Computed values

Calculations on Ba3SrO2Cl4 in Cm with DFT-PBE yield an average distance from the Cl site to the atoms in its nearest-neighbour shell of 3.516 Å.
With r2SCAN+D3(BJ), we obtain for SiCl3 in C2/m an average distance from the Cl site to the atoms in its nearest-neighbour shell of 2.030 Å.
Calculations on Au4N3Cl3 in C2 with DFT-PBE yield an average distance from the Cl site to the atoms in its nearest-neighbour shell of 2.601 Å.